Calculated properties

We ran MACE-MPA-0 (machine-learned potential) on hexagonal delafossite CuScO2 and found that its energy of formation is -2.5 eV/atom. We ran PBE on NaLiTaNbO6 (R3, rhombohedral) (superlattice with 2/2 periodicity) and found that its density is 5.679 g/cm³, its mean distance to the nearest neighbour is 1.986 Å, its lattice constant a is 5.394 Å, its lattice constant c is 27.83 Å, its mean distance from Li to its 6 nearest neighbours is 2.261 Å and its mean distance from Na to its 6 nearest neighbours is 2.426 Å. When TiVSiGe (Pmmn, orthorhombic) (superlattice with 1/1 periodicity) is calculated with PET-OMat-S (machine-learned potential), the volume is 15 Å³/atom. When a sheet of WSTe (two layers, turned 180°, S over Te) is calculated with HSE06, the theoretical smallest direct gap is 0.989 eV.